Computed values

Calculations on a substitutional lead impurity at the antimony site (PbSb) (5-fold site) in Sr2MgIr4Sb3 in #115 (1 out of 12) with GGA-PBEsol yield a near-Fermi-level density of states (DOS, window half-width ≈ 0.4 eV) of 0.497 states/eV per atom. With GGA-PBEsol, we obtain for Mn2FeSn in #216 (remark: doubtful) a lowest zone-center optical phonon frequency (negative if imaginary) of 200.2 cm⁻¹.